ordered Ga<sub>0.875</sub>Al<sub>0.125</sub>As (F-43m, #216), K atom occupying a Ga lattice site, ordered alloy, 24g site, 4 As nearest neighbours at a mean 2.46 Å, under the growth conditions most favourable to the defect, Δμ_K = -1.08 eV, Δμ_Ga = -0.71 eV
functional: r2SCAN with HSE06 band edges
remark: not converged with the cell's size; not checked against measurements
formation energy at the VBM for charge state -1: 4.34 eV
formation energy at the VBM for charge state -2: 5.22 eV
formation energy (E<sub>F</sub> = E<sub>g</sub>/2): 3.60 eV

ordered ZnSe<sub>0.25</sub>S<sub>0.75</sub> (P-43m, #215), Zr atom occupying a Zn lattice site, alloy with ordered site occupancies, growth conditions best suited to forming the defect, μ_Zr − μ_Zr(elemental) = -1.83 eV, μ_Zn − μ_Zn(elemental) = -0.07 eV
functional: r2SCAN with HSE06 band edges
remark: not checked against measurements
formation energy at the VBM for charge state +2: -1.34 eV
formation energy at the VBM for charge state +1: 0.28 eV
formation energy at the VBM for charge state 0: 2.80 eV
formation energy at the VBM for charge state -1: 5.89 eV
formation energy at the VBM for charge state -2: 9.34 eV
formation energy (E<sub>F</sub> = E<sub>g</sub>/2): 1.69 eV

cubic AlP, Gd atom occupying an Al lattice site, under the most favourable growth conditions for the dopant, Δμ_Gd = -3.63 eV and Δμ_Al = -1.43 eV relative to the elemental phases
functional: r2SCAN with HSE06 band edges
remark: the guest's 4f shell is frozen; not checked against measurements
formation energy at the VBM for charge state 0: 2.40 eV
formation energy (E<sub>F</sub> = E<sub>g</sub>/2): 2.40 eV

rhombohedral BaTiO<sub>3</sub> (R3m, #160), N atom occupying an O lattice site, μ<sub>i</sub> = μ<sub>i</sub>(pure element) for every species
functional: HSE06 hybrid DFT
remark: an unsure finite-size correction; not checked against measurements
formation energy at the VBM for charge state +5: -2.08 eV

GaAl3P4 (P-43m), interstitial Ru, an ordered alloy, in the growth that favours it most, with chemical potentials relative to the elements of -0.7 eV for Ru
functional: r2SCAN with HSE06 band edges
remark: a lower state may be missing; not checked against measurements
formation energy at the VBM for charge state +2: 1.06 eV
formation energy at the VBM for charge state +1: 1.87 eV
formation energy at the VBM for charge state 0: 3.18 eV
formation energy at the VBM for charge state -1: 5.30 eV
formation energy at the VBM for charge state -2: 7.29 eV
formation energy (E<sub>F</sub> = E<sub>g</sub>/2): 3.03 eV

ordered Mg<sub>0.5</sub>Zn<sub>0.5</sub>Se (P-4m2, #115), N atom occupying a Se lattice site, alloy with ordered site occupancies, growth conditions best suited to forming the defect, μ_N − μ_N(elemental) = -1.03 eV, μ_Se − μ_Se(elemental) = -1.66 eV
functional: r2SCAN+rVV10 with HSE06 band edges
remark: not checked against measurements
formation energy at the VBM for charge state +3: 2.96 eV
formation energy at the VBM for charge state +2: 2.79 eV
formation energy at the VBM for charge state +1: 2.73 eV
formation energy at the VBM for charge state -1: 3.24 eV
formation energy (E<sub>F</sub> = E<sub>g</sub>/2): 1.77 eV

4H-SiC, Bi atom occupying a C lattice site, Wyckoff site 2b, coordination number 4 with Si ligands, mean distance 1.88 Å, optimal growth conditions for this dopant, elemental-referenced chemical potentials 0 eV (Bi) and -0.59 eV (C)
functional: r2SCAN with HSE06 band edges
remark: not converged with the cell's size; the defect may not keep this charge in a larger cell; an unsure finite-size correction; not checked against measurements
formation energy at the VBM for charge state +4: 6.98 eV

cubic Sc2O3 (Ia-3), interstitial Ru, with the pure elements as reservoirs
functional: HSE06 hybrid DFT
remark: a lower state may be missing; a hybrid suits this metal reservoir poorly; not checked against measurements
formation energy at the VBM for charge state 0: 5.87 eV

HfO2 (P42/nmc), In on Hf's site, with the pure elements as reservoirs
functional: HSE06 hybrid DFT
remark: a hybrid suits this metal reservoir poorly; not checked against measurements
formation energy at the VBM for charge state +1: 6.26 eV

zinc-blende CdTe (F-43m), Sb on Te's site, in the growth that favours it most, with chemical potentials relative to the elements of 0 eV for Sb and -0.87 eV for Te
functional: r2SCAN+rVV10 with HSE06 band edges
remark: not checked against measurements
formation energy at the VBM for charge state +1: 1.10 eV
formation energy at the VBM for charge state -1: 1.48 eV
formation energy (E<sub>F</sub> = E<sub>g</sub>/2): 0.69 eV

ferroelectric LiTaO<sub>3</sub> (R3c, #161), Ag interstitial, under the most favourable growth conditions for the dopant, Δμ_Ag = 0 eV relative to the elemental phase
functional: r2SCAN with HSE06 band edges
remark: a lower state may be missing; not checked against measurements
formation energy at the VBM for charge state 0: 4.45 eV

Zn<sub>2</sub>SnO<sub>4</sub> (P4<sub>1</sub>22, #91), As interstitial, μ<sub>i</sub> = μ<sub>i</sub>(pure element) for every species
functional: HSE06 hybrid DFT
remark: a lower state may be missing; not checked against measurements
formation energy at the VBM for charge state +3: -3.41 eV
formation energy at the VBM for charge state +1: 2.32 eV

ordered Ga<sub>0.75</sub>Al<sub>0.25</sub>P (P-43m, #215), Sn atom occupying a P lattice site, alloy with ordered site occupancies, growth conditions best suited to forming the defect, μ_Sn − μ_Sn(elemental) = 0 eV, μ_P − μ_P(elemental) = -1.05 eV
functional: r2SCAN with HSE06 band edges
remark: not checked against measurements
formation energy at the VBM for charge state +2: 1.55 eV
formation energy at the VBM for charge state +1: 1.44 eV
formation energy at the VBM for charge state 0: 1.87 eV
formation energy at the VBM for charge state -1: 2.66 eV
formation energy (E<sub>F</sub> = E<sub>g</sub>/2): 1.52 eV

B4C (Cm), interstitial Ta, in the growth that favours it most, with chemical potentials relative to the elements of -2.03 eV for Ta
functional: r2SCAN with HSE06 band edges
remark: a lower state may be missing; not checked against measurements
formation energy at the VBM for charge state -2: 15.51 eV

ordered Ga<sub>0.5</sub>Al<sub>0.5</sub>Sb (P-4m2, #115), Na atom occupying a Ga lattice site, alloy with ordered site occupancies, growth conditions best suited to forming the defect, μ_Na − μ_Na(elemental) = -0.88 eV, μ_Ga − μ_Ga(elemental) = -0.41 eV
functional: r2SCAN+rVV10 with HSE06 band edges
remark: not checked against measurements
formation energy at the VBM for charge state 0: 2.67 eV
formation energy at the VBM for charge state -1: 2.74 eV
formation energy at the VBM for charge state -2: 3.13 eV
formation energy (E<sub>F</sub> = E<sub>g</sub>/2): 2.04 eV

C-type La<sub>2</sub>O<sub>3</sub>, Cu interstitial, under the most favourable growth conditions for the dopant, Δμ_Cu = 0 eV relative to the elemental phase
functional: r2SCAN with HSE06 band edges
remark: a lower state may be missing; not checked against measurements
formation energy at the VBM for charge state +3: -2.84 eV
formation energy at the VBM for charge state +2: -2.20 eV
formation energy at the VBM for charge state +1: -1.08 eV
formation energy at the VBM for charge state 0: 3.22 eV
formation energy at the VBM for charge state -1: 7.27 eV
formation energy (E<sub>F</sub> = E<sub>g</sub>/2): 1.38 eV

rhombohedral perovskite LaAlO<sub>3</sub>, Mo interstitial, μ<sub>i</sub> = μ<sub>i</sub>(pure element) for every species
functional: HSE06 hybrid DFT
remark: a lower state may be missing; the guest may have taken a host atom's site; an unsure finite-size correction; a hybrid suits this metal reservoir poorly; not checked against measurements
formation energy at the VBM for charge state +6: -5.66 eV

stibnite Sb<sub>2</sub>S<sub>3</sub> (Pnma, #62), Pt interstitial, under the most favourable growth conditions for the dopant, Δμ_Pt = -0.8 eV relative to the elemental phase
functional: r2SCAN+rVV10 with HSE06 band edges
remark: a lower state may be missing; not checked against measurements
formation energy at the VBM for charge state -2: 3.70 eV
formation energy (E<sub>F</sub> = E<sub>g</sub>/2): 1.34 eV

ordered Mg<sub>0.25</sub>Zn<sub>0.75</sub>Se (P-43m, #215), P atom occupying a Mg lattice site, alloy with ordered site occupancies, growth conditions best suited to forming the defect, μ_P − μ_P(elemental) = 0 eV, μ_Mg − μ_Mg(elemental) = -2.59 eV
functional: r2SCAN with HSE06 band edges
remark: an unsure finite-size correction; not checked against measurements
formation energy at the VBM for charge state +3: -0.24 eV

α-Bi<sub>2</sub>Se<sub>3</sub>, Mg interstitial, under the most favourable growth conditions for the dopant, Δμ_Mg = -2.21 eV relative to the elemental phase
functional: r2SCAN+rVV10 with HSE06 band edges
remark: a lower state may be missing; not checked against measurements
formation energy at the VBM for charge state +2: -0.64 eV
formation energy (E<sub>F</sub> = E<sub>g</sub>/2): 0.17 eV

ordered In<sub>0.5</sub>Al<sub>0.5</sub>P (P-4m2, #115), Cr atom occupying an In lattice site, under the most favourable growth conditions for the dopant, Δμ_Cr = -0.4 eV and Δμ_In = 0 eV relative to the elemental phases
functional: r2SCAN with HSE06 band edges
remark: not checked against measurements
formation energy at the VBM for charge state +1: 0.99 eV
formation energy at the VBM for charge state 0: 1.49 eV
formation energy at the VBM for charge state -1: 2.76 eV
formation energy at the VBM for charge state -2: 4.86 eV
formation energy (E<sub>F</sub> = E<sub>g</sub>/2): 1.49 eV

ordered In<sub>0.25</sub>Al<sub>0.75</sub>As (P-43m, #215), Sc atom occupying an Al lattice site, alloy with ordered site occupancies, growth conditions best suited to forming the defect, μ_Sc − μ_Sc(elemental) = -3.19 eV, μ_Al − μ_Al(elemental) = -1.25 eV
functional: r2SCAN with HSE06 band edges
remark: not checked against measurements
formation energy at the VBM for charge state 0: 1.34 eV
formation energy at the VBM for charge state -1: 3.73 eV
formation energy (E<sub>F</sub> = E<sub>g</sub>/2): 1.34 eV

bromellite (BeO), Ag atom occupying a Be lattice site, under the most favourable growth conditions for the dopant, Δμ_Ag = 0 eV and Δμ_Be = -4.85 eV relative to the elemental phases
functional: r2SCAN with HSE06 band edges
remark: not converged with the cell's size; an unsure finite-size correction; not checked against measurements
formation energy at the VBM for charge state -3: 26.12 eV

monoclinic As<sub>2</sub>Se<sub>3</sub>, Ge atom occupying a Se lattice site, 2-fold As-coordinated 4e site, d<sub>avg</sub> = 2.43 Å, each μ fixed at its elemental-phase value
functional: HSE06 hybrid DFT
remark: not checked against measurements
formation energy at the VBM for charge state +4: 0.51 eV